At the DFT-PBEsol level, a neutral Ge vacancy defect in Ca3AuSn3Ge2 (No. 157) (27-atom supercell, referenced to the pure elements) shows an energy of formation of 0.69 eV.

At the DFT-r2SCAN level, a neutral S vacancy defect (site 6 of 7) in Hf2Sn2S7Se (No. 6) (24-atom supercell, referenced to the pure elements) (remark: doubtful: it includes the strain energy of another functional's geometry) shows an energy of formation of 2.06 eV.

At the mBEEF level, neutral O at an interstitial site in Hf6GeAs2 (No. 157) (27-atom supercell, referenced to the pure elements) (remark: doubtful: it includes the strain energy of another functional's geometry) shows an energy of formation of -4.07 eV.

According to DFT (LDA), a neutral Ir antisite on the Sn site (4-fold site) in CaIr2Sn2 (No. 129) (30-atom supercell, referenced to the pure elements) (remark: doubtful: it includes the strain energy of another functional's geometry) has an energy of formation of 1.51 eV.

At the DFT-PBEsol level, a neutral Co antisite on the Pt site in CrCoPt2 (No. 123) (32-atom supercell, referenced to the pure elements) (remark: doubtful) shows an energy of formation of 0.48 eV.

According to SOGGA, a neutral Al vacancy defect (site 5 of 8) in Al8PAs3Sb4 (No. 6) (32-atom supercell, referenced to the pure elements) (remark: doubtful) has an energy of formation of 2.08 eV.

At the SCAN level, a neutral Zr vacancy defect in HfZrCGe (No. 187) (32-atom supercell, referenced to the pure elements) (remark: doubtful: it includes the strain energy of another functional's geometry) shows an energy of formation of 4.62 eV.

At the PET-MAD-S 1.6 (machine-learned potential) level, a neutral S antisite on the Se site (next to 3 Cd and 1 Pb) in Pb3Cd3S4Se2 (No. 8) (36-atom supercell, referenced to the pure elements) shows an energy of formation of -0.15 eV.

At the DFT (LDA) level, a neutral Hf vacancy (next to 6 S) in a sheet of Hf2SnS5Se (27-atom cell, from the pure elements) (remark: doubtful: it includes the strain energy of another functional's geometry) shows an energy of formation of 6.79 eV.

According to SevenNet-0 (machine-learned potential), a neutral Ga antisite on the P site in Ca4GaP (No. 123) (24-atom supercell, referenced to the pure elements) has an energy of formation of 2.09 eV.

According to DFT-PBEsol, a neutral Te antisite on the Si site in Sc8Si3Te4Se (No. 166) (32-atom supercell, referenced to the pure elements) has an energy of formation of -0.84 eV.

At the DFT-r2SCAN level, a neutral F vacancy (2-fold site) in CsPb2F5 (I4/mmm) (32-atom cell, from the pure elements) shows an energy of formation of 5.27 eV.

At the DFT-PBEsol level, a neutral Zn vacancy defect in SrMg5Zn2 (No. 71) (24-atom supercell, referenced to the pure elements) shows an energy of formation of 0.82 eV.

At the optB86b-vdW level, a neutral Cl vacancy defect in Rb2AuCl (No. 166) (28-atom supercell, referenced to the pure elements) (remark: doubtful: it includes the strain energy of another functional's geometry) shows an energy of formation of 4.43 eV.

At the DFT (LDA) level, a neutral Mo vacancy defect (next to 2 S and 4 Te) in WMo3S4Te4 (No. 25) (24-atom supercell, referenced to the pure elements) (remark: doubtful: it includes the strain energy of another functional's geometry) shows an energy of formation of 4.07 eV.

According to DFT-HSE06, a neutral Zn self-interstitial in Mg3Y3Ir2Zn (No. 157) (27-atom supercell, referenced to the pure elements) (remark: doubtful: it includes the strain energy of another functional's geometry) has an energy of formation of 1.67 eV.